First-principles data

We ran r2SCAN on Li₂GeSe₃ (Cc) (remark: doubtful) and found that its m_e* is 1.14 mₑ.
When Cu₂CaSiO₄ (I4̄2m) is calculated with PBEsol (remark: doubtful: the gap is so narrow that the bands may be inverted), the m_e* is 0.39 mₑ.
When CsRbTeSe (P3m1) is calculated with r2SCAN, the m_e* is 0.34 mₑ.
When CdLi₂SiSeSTe₂ (Cm) is calculated with TASK, the m_e* is 0.30 mₑ.